Calculated properties

[CuCl]3 + (CH3)2NNH2 thermal ALD of Cu on an Cu(111) substrate (doses: 10 Pa for 2 s then 100 Pa for 10 s, with 5 s purges) was studied in a mean-field microkinetic model on optB88-vdW//rev-vdW-DF2 (worse than guessing on published processes) (remark: this model missed its lab check; growth may be false or begin too cold, as the functionals may put it too far downhill; the window has gaps), where its ALD window lower temperature limit, 50–400 °C scan equals 350 °C and its T_max of the ALD window (temperature scan from 50 to 400 °C) equals 400 °C.
thermal ALD of rhodium on Rh(100) with Rh(CH2CHCH2)(CO)2 as the precursor, followed by O3 and then H2 (doses: 10 Pa for 2 s then 100 Pa for 10 s then 100 Pa for 10 s, with 5 s purges) was studied in a mean-field microkinetic model on optB88-vdW//rev-vdW-DF2 (worse than guessing on published processes) (remark: this model missed its lab check; the model has no sink for the precursor's carbon, so any that stays limits growth; saturation is unsure, as dense layers rebuild the surface), where its ALD window lower temperature limit, 50–400 °C scan equals 50 °C.